hcp Ru(11-20) roughened by 0.5 monolayer of its own atoms on random lattice sites (mean of 2 samples, 80 Å² surface cell) was studied in PBEsol + Boltzmann transport (remark: the same calculation in r2SCAN missed its lab check), where its surface diffuseness 1 − p (0 = fully specular) equals 0.800, its Δρ·d per surface, thick-film limit, averaged over current directions equals 6.19 μΩ cm nm, its thickness-normalised excess resistivity Δρ·d for one surface of a thick film, current in the [0001] direction equals 3.33 μΩ cm nm and its thickness-normalised excess resistivity Δρ·d for one surface of a thick film, current in the [1-100] direction equals 9.05 μΩ cm nm.
Within LAK + Boltzmann transport, bcc Mo(211) with a single Ru adatom per supercell (slab supercell with a 146 Å² surface area per side) (remark: the same calculation in r2SCAN missed its lab check) is found to have a surface diffuseness 1 − p (0 = fully specular) of 0.566, a Δρ·d per surface, thick-film limit, averaged over current directions of 6.72 μΩ cm nm, a thickness-normalised excess resistivity Δρ·d for one surface of a thick film, current in the [1-1-1] direction of 6.17 μΩ cm nm, a thickness-normalised excess resistivity Δρ·d for one surface of a thick film, current in the [01-1] direction of 7.26 μΩ cm nm, a σ_diff per defect of 29.5 Å² and a defect contribution to resistivity times film thickness, relative to the clean surface and normalized to 1 defect/nm² of 3.50 μΩ cm nm.
Within PBEsol + Boltzmann transport, fcc Cu(111) roughened by a half-monolayer strip of its own atoms between two straight steps (step-step distance approx. 13.1 Å, in-plane cell area 66 Å²) (remark: the same calculation in r2SCAN missed its lab check) is found to have a surface diffuseness 1 − p (0 = fully specular) of 0.348, a Δρ·d per surface, thick-film limit, averaged over current directions of 4.03 μΩ cm nm, a Δρ·d per surface (thick-film limit, current along [10-1], parallel to the steps) of 2.57 μΩ cm nm and a size-effect resistivity increase × thickness for one surface (thick film, J ∥ [1-21], J ⊥ steps) of 5.47 μΩ cm nm.
Within r2SCAN + Boltzmann transport, fcc Ir(111) slab with one C adsorbate atom per surface supercell (slab supercell with a 102 Å² surface area per side) (remark: this method missed its lab check) is found to have a surface diffuseness 1 − p (0 = fully specular) of 0.697, a resistivity increase due to surface scattering times film thickness, per surface, for thick films of 4.09 μΩ cm nm, a σ_diff per defect of 19.6 Å² and a defect contribution to resistivity times film thickness, relative to the clean surface and normalized to 1 defect/nm² of 1.15 μΩ cm nm.
Ta adatom on MnP-type NiSi(010), one per surface cell (slab supercell with a 114 Å² surface area per side) was studied in PBEsol + Boltzmann transport (remark: the same calculation in r2SCAN missed its lab check on pure metals), where its surface diffuseness 1 − p (0 = fully specular) equals 0.904, its Δρ·d per surface, thick-film limit, averaged over current directions equals 19.66 μΩ cm nm, its thickness-normalised excess resistivity Δρ·d for one surface of a thick film, current in the [100] direction equals 14.74 μΩ cm nm, its thickness-normalised excess resistivity Δρ·d for one surface of a thick film, current in the [001] direction equals 24.57 μΩ cm nm, its σ_diff per defect equals 58.2 Å² and its defect contribution to resistivity times film thickness, relative to the clean surface and normalized to 1 defect/nm² equals 12.65 μΩ cm nm.
fluorite CoSi2(110) with one adsorbed F atom per cell (120 Å² surface cell) was studied in PBEsol + Boltzmann transport (remark: the same calculation in r2SCAN missed its lab check on pure metals; the bare face reconstructs in this cell), where its surface diffuseness 1 − p (0 = fully specular) equals 0.583, its Δρ·d per surface, thick-film limit, averaged over current directions equals 9.89 μΩ cm nm, its thickness-normalised excess resistivity Δρ·d for one surface of a thick film, current in the [1-10] direction equals 8.72 μΩ cm nm, its thickness-normalised excess resistivity Δρ·d for one surface of a thick film, current in the [001] direction equals 11.07 μΩ cm nm, its σ_diff per defect equals 33.6 Å² and its defect contribution to resistivity times film thickness, relative to the clean surface and normalized to 1 defect/nm² equals 5.70 μΩ cm nm.
Within PBEsol+SOC + Boltzmann transport, O deposited randomly on bcc W(110) to an areal density of 7.9 atoms nm⁻² and annealed (averaged over 2 independent structures, in-plane cell area 114 Å²) (remark: the same calculation in r2SCAN missed its lab check) is found to have a surface diffuseness 1 − p (0 = fully specular) of 0.624, a Δρ·d per surface, thick-film limit, averaged over current directions of 9.84 μΩ cm nm, a thickness-normalised excess resistivity Δρ·d for one surface of a thick film, current in the [001] direction of 11.83 μΩ cm nm and a thickness-normalised excess resistivity Δρ·d for one surface of a thick film, current in the [1-10] direction of 7.84 μΩ cm nm.
Ru-terminated RuAl(111) surface, CsCl structure type, atomically flat and clean (smallest surface unit cell) was studied in PBEsol + Boltzmann transport (remark: the same calculation in r2SCAN missed its lab check on pure metals; a lower electronic state was found but not used), where its surface diffuseness 1 − p (0 = fully specular) equals 0.820, its resistivity increase due to surface scattering times film thickness, per surface, for thick films equals 9.42 μΩ cm nm, its complement of the specularity parameter, 1 - p, before structural relaxation (0 for specular scattering) equals 0.812 and its (ρ − ρ_bulk)·d per surface of a thick film in the fully diffuse limit equals 11.49 μΩ cm nm.